[r²SCAN] Sc₂Ti₄Si₃N₃ [C2/c]: ω_p = 3.12 eV, v_F,rms = 3.37 ×10⁵ m/s, ρλ = 19.9 ×10⁻¹⁶ Ω m², ħω_p,min = 2.09 eV, maximum plasma energy ħω_p = 3.62 eV, ρλ along the most favorable axis = 16.4 ×10⁻¹⁶ Ω m²
[r²SCAN] Pt7CuBi2Sb2 [I4/mmm]: ω_p = 4.29 eV, v_F,rms = 4.83 ×10⁵ m/s, ρλ = 14.9 ×10⁻¹⁶ Ω m², ħω_p,min = 2.98 eV, maximum plasma energy ħω_p = 4.81 eV, ρλ along the most favorable axis = 12.2 ×10⁻¹⁶ Ω m²
[r²SCAN] Ca₂Ni₄AlGe₃ [P4̄m2]: ω_p = 4.59 eV, v_F,rms = 4.72 ×10⁵ m/s, ρλ = 11.3 ×10⁻¹⁶ Ω m², ħω_p,min = 3.70 eV, maximum plasma energy ħω_p = 4.98 eV, ρλ along the most favorable axis = 9.29 ×10⁻¹⁶ Ω m²
[r²SCAN] Ag₅Zn₄In [P4/mmm]: ω_p = 8.05 eV, v_F,rms = 13.3 ×10⁵ m/s, ρλ = 10.5 ×10⁻¹⁶ Ω m², ħω_p,min = 7.02 eV, maximum plasma energy ħω_p = 8.52 eV, ρλ along the most favorable axis = 9.53 ×10⁻¹⁶ Ω m²
[r²SCAN] VMnFe₆ [Pm3̄]: ω_p = 3.27 eV, v_F,rms = 2.98 ×10⁵ m/s, ρλ = 15.8 ×10⁻¹⁶ Ω m², spin polarization of the current = 27 %
[r²SCAN] Ir2CuB [Cmcm]: ω_p = 5.00 eV, v_F,rms = 4.24 ×10⁵ m/s, ρλ = 9.91 ×10⁻¹⁶ Ω m², ħω_p,min = 3.73 eV, maximum plasma energy ħω_p = 6.19 eV, ρλ along the most favorable axis = 6.98 ×10⁻¹⁶ Ω m²
[r²SCAN] Zr₅Ti₅Sn₆ [Amm2]: ω_p = 2.18 eV, v_F,rms = 2.56 ×10⁵ m/s, ρλ = 27.7 ×10⁻¹⁶ Ω m², ħω_p,min = 1.80 eV, maximum plasma energy ħω_p = 2.70 eV, ρλ along the most favorable axis = 19.1 ×10⁻¹⁶ Ω m²
[r²SCAN] Zn₁₂InGa₇ [R3̄m]: ω_p = 5.95 eV, v_F,rms = 8.88 ×10⁵ m/s, ρλ = 13.2 ×10⁻¹⁶ Ω m², ħω_p,min = 5.63 eV, maximum plasma energy ħω_p = 6.10 eV, ρλ along the most favorable axis = 12.6 ×10⁻¹⁶ Ω m²
[r²SCAN] La₃IrZn [Fmmm]: ω_p = 2.63 eV, v_F,rms = 2.89 ×10⁵ m/s, ρλ = 22.6 ×10⁻¹⁶ Ω m², ħω_p,min = 2.39 eV, maximum plasma energy ħω_p = 2.93 eV, ρλ along the most favorable axis = 19.7 ×10⁻¹⁶ Ω m²
[r²SCAN] HfTaMn₄ [P3̄m1]: ω_p = 1.67 eV, v_F,rms = 1.57 ×10⁵ m/s, ρλ = 31.0 ×10⁻¹⁶ Ω m², ħω_p,min = 1.40 eV, maximum plasma energy ħω_p = 2.10 eV, ρλ along the most favorable axis = 20.0 ×10⁻¹⁶ Ω m²
[r²SCAN] Yb₂Pt [Pnma]: ω_p = 1.81 eV, v_F,rms = 2.32 ×10⁵ m/s, ρλ = 37.2 ×10⁻¹⁶ Ω m², ħω_p,min = 1.67 eV, maximum plasma energy ħω_p = 1.95 eV, ρλ along the most favorable axis = 33.4 ×10⁻¹⁶ Ω m²
[r²SCAN] Co₆Al₅Ge [Cmmm]: ω_p = 4.10 eV, v_F,rms = 5.69 ×10⁵ m/s, ρλ = 17.5 ×10⁻¹⁶ Ω m², ħω_p,min = 3.88 eV, maximum plasma energy ħω_p = 4.43 eV, ρλ along the most favorable axis = 14.5 ×10⁻¹⁶ Ω m²
[r²SCAN] Y₃CuAu₂ [P3̄m1]: ω_p = 4.30 eV, v_F,rms = 5.53 ×10⁵ m/s, ρλ = 15.3 ×10⁻¹⁶ Ω m², ħω_p,min = 4.12 eV, maximum plasma energy ħω_p = 4.39 eV, ρλ along the most favorable axis = 14.8 ×10⁻¹⁶ Ω m²
[r²SCAN] Ho₂CoGe₂ [C2/m]: ω_p = 1.63 eV, v_F,rms = 1.85 ×10⁵ m/s, ρλ = 38.6 ×10⁻¹⁶ Ω m², ħω_p,min = 1.21 eV, maximum plasma energy ħω_p = 1.85 eV, ρλ along the most favorable axis = 30.4 ×10⁻¹⁶ Ω m²
[r²SCAN] Y₂CuZn [Fm3̄m]: ω_p = 4.41 eV, v_F,rms = 4.73 ×10⁵ m/s, ρλ = 12.7 ×10⁻¹⁶ Ω m²
[r²SCAN] Cu5ZnGe [Cmmm]: ω_p = 6.43 eV, v_F,rms = 8.76 ×10⁵ m/s, ρλ = 11.0 ×10⁻¹⁶ Ω m², ħω_p,min = 5.97 eV, maximum plasma energy ħω_p = 7.26 eV, ρλ along the most favorable axis = 9.14 ×10⁻¹⁶ Ω m²
[r²SCAN] Rh₃Zn₂Sn [P3̄m1]: ω_p = 4.53 eV, v_F,rms = 6.71 ×10⁵ m/s, ρλ = 19.8 ×10⁻¹⁶ Ω m², ħω_p,min = 3.69 eV, maximum plasma energy ħω_p = 4.90 eV, ρλ along the most favorable axis = 17.5 ×10⁻¹⁶ Ω m²
[r²SCAN] V₃Co₇ [C2/m]: ω_p = 3.11 eV, v_F,rms = 2.39 ×10⁵ m/s, ρλ = 14.3 ×10⁻¹⁶ Ω m², ħω_p,min = 2.72 eV, maximum plasma energy ħω_p = 3.29 eV, ρλ along the most favorable axis = 12.7 ×10⁻¹⁶ Ω m²
[r²SCAN] LaPtCuIn₂ [P4/nmm]: ω_p = 4.65 eV, v_F,rms = 5.16 ×10⁵ m/s, ρλ = 12.7 ×10⁻¹⁶ Ω m², ħω_p,min = 3.45 eV, maximum plasma energy ħω_p = 5.15 eV, ρλ along the most favorable axis = 10.3 ×10⁻¹⁶ Ω m²
[r2SCAN+U] TlNiRu₂O₈ [C2/m]: ω_p = 0.86 eV, v_F,rms = 1.38 ×10⁵ m/s, ρλ = 100 ×10⁻¹⁶ Ω m², ħω_p,min = 0.56 eV, maximum plasma energy ħω_p = 0.97 eV, ρλ along the most favorable axis = 81.0 ×10⁻¹⁶ Ω m²
[r²SCAN] YPdSn3 [I4mm]: ω_p = 4.03 eV, v_F,rms = 7.82 ×10⁵ m/s, ρλ = 24.5 ×10⁻¹⁶ Ω m², ħω_p,min = 2.51 eV, maximum plasma energy ħω_p = 4.61 eV, ρλ along the most favorable axis = 18.9 ×10⁻¹⁶ Ω m²
[r²SCAN] CeCoCd [Cmcm]: ω_p = 3.60 eV, v_F,rms = 4.09 ×10⁵ m/s, ρλ = 16.3 ×10⁻¹⁶ Ω m², ħω_p,min = 1.36 eV, maximum plasma energy ħω_p = 4.40 eV, ρλ along the most favorable axis = 10.8 ×10⁻¹⁶ Ω m²
[r²SCAN] ScFeGa [Imma]: ω_p = 3.76 eV, v_F,rms = 3.66 ×10⁵ m/s, ρλ = 15.7 ×10⁻¹⁶ Ω m², ħω_p,min = 3.04 eV, maximum plasma energy ħω_p = 4.22 eV, ρλ along the most favorable axis = 13.5 ×10⁻¹⁶ Ω m²
[r²SCAN] Zr2TlC [P63/mmc]: ω_p = 3.89 eV, v_F,rms = 6.17 ×10⁵ m/s, ρλ = 21.3 ×10⁻¹⁶ Ω m², ħω_p,min = 1.78 eV, maximum plasma energy ħω_p = 4.59 eV, ρλ along the most favorable axis = 15.8 ×10⁻¹⁶ Ω m²